First-principles data

[r2SCAN] NaLiCo2O4 [No. 166], periodic 1/1 multilayer: density = 5.109 g/cm³, mean distance to the nearest neighbour = 1.991 Å, lattice constant a = 2.846 Å, lattice constant c = 29.45 Å, mean distance from Li to its 6 nearest neighbours = 2.098 Å, mean distance from Na to its 6 nearest neighbours = 2.296 Å
[r2SCAN+rVV10] Sr3V2O6 [No. 139]: energy of formation = -2.94 eV/atom
[rVV10] Mo3SSe5 [No. 156]: elastic constant C44 = 11.67 GPa, Poisson's ratio (Hill average) = 0.259
[MS0] TiTa2Cr [No. 123]: density of states within about 0.2 eV of the Fermi level = 1.250 states/eV per atom, mean Fermi velocity = 3.624 10⁵ m/s
[BEEF-vdW] CdGeBr6 [R-3]: volume = 30.6 Å³/atom
[PET-OMat-S (machine-learned potential)] VPd6In [No. 123]: bulk modulus = 157 GPa
[B3LYP] ordered Al0.5Ga1.5Se3 [No. 1], at the lattice parameters of AlGa3S6 (remark: without LO-TO splitting): top optical phonon = 419 cm-1
[revTPSS] Sc2Ti3Ir [No. 166]: calculated band gap = 0.00 eV